The reaction Al(CH3)3(g) → Al(CH3)2* + CH3* (dissociative adsorption; Al(CH3)2 goes to the N atom and CH3 to the Ga atom) at two top atoms that face each other across a trough (bare Ga and bare N) on adsorbate-free GaN(10-10) (1.32 nm² cell) was studied in r2SCAN+rVV10, where its formed Al-N bond length in the final state (FS) equals 1.89 angstrom and its formed C-Ga bond length in the final state (FS) equals 2.00 angstrom. Within r2SCAN+rVV10, the reaction N-AlH2(NEtMe2)* + NH3 → N-AlH(NH2)(NEtMe2)* + H2 (co-reactant's ligand exchange; following N-H* + AlH3(NEtMe2) → N-AlH2(NEtMe2)* + H2; the grafted Al is bonded to one N and two NH2 of the surface) on NH2/H-terminated AlN(10-10) (one NH2 per surface Al, one H per surface N) (0.93 nm² cell) (remark: a ligand had already left the adsorbed group, unlike in the equation; the reference surface relaxed to a lower form; the starting fragment isn't quite the equation's) is found to have an equilibrium length of the product's newly created Al-N bond of 1.85 angstrom. Within r2SCAN+rVV10, the reaction N-AlEt2* + NH3 + NH3 → N-AlEt(NH2)* + C2H6 + NH3 (co-reactant's ligand exchange; following N-H* + AlEt3 → N-AlEt2* + C2H6; the grafted Al is bonded to one N and two NH2 of the surface) on β-Si3N4(0001) slab with 6.0 NH2 and 6.0 NH surface sites per nm² (1.50 nm² cell) is found to have an equilibrium length of the product's newly created Al-N bond of 1.77 angstrom.